LDA on r²SCAN+rVV10 geometries gives a shorted capacitor of tetragonal (P4mm) PbTiO3 (001) between Pt(001) electrodes (17 cation planes thick, ending in TiO2, fcc Pt strained to fit the film, abrupt single-domain model, with Zr in place of all the outermost cations at its top interface, polarized toward the top interface) (remark: not checked against measurements; a band edge is near the Fermi level in r2SCAN+rVV10, so carriers may spill into the film) an out-of-plane electric field in the film (negative if it opposes the polarization) of 2.0 MV/cm.